DFT results

r²SCAN+U predicts that the (210) surface plane of MnO₆Sn₂ (P4₂/mnm) (remark: may be polar) has a surface energy σ of 1.47 J m⁻². DFT-r2SCAN predicts that the (010) surface plane of AuLi₃S₂ (Ibam) has a surface energy σ of 0.59 J m⁻². DFT-r2SCAN gives the (110) surface plane of Cu₂GeMgTe₄ (I4̄) a surface energy σ of 0.41 J m⁻². DFT-r2SCAN gives the (101̄0) surface plane of beta-Al₂O₄Sr (P6₃) a surface energy σ of 1.61 J m⁻². DFT-r2SCAN predicts that the (011) surface plane of CuNb₂Si₂ (Immm) has a surface energy σ of 1.98 J m⁻². DFT-r2SCAN gives the (11-20) surface of YRh5 (P6/mmm) a surface energy σ of 2.01 J m⁻². DFT-r2SCAN gives the (101) surface of LaCoSb2 (P4/nmm) a surface energy σ of 0.79 J m⁻². DFT-r2SCAN predicts that the (012) surface plane of S₂Sc₂Se (Fddd) has a surface energy σ of 0.63 J m⁻². DFT-r2SCAN gives the (001) surface plane of Ge₂LaRu (P2₁/m) a surface energy σ of 1.07 J m⁻². DFT-r2SCAN gives the (100) surface of Ti3AlO (Pm-3m) a surface energy σ of 1.46 J m⁻². DFT-r2SCAN gives the (111) surface of Sr3PuN4 (Fmm2) (remark: perhaps lowered by a distortion) a surface energy σ of 0.83 J m⁻². DFT-r2SCAN predicts that the (001) surface plane of Hf₅Si₄ (P4₁2₁2) has a surface energy σ of 2.18 J m⁻².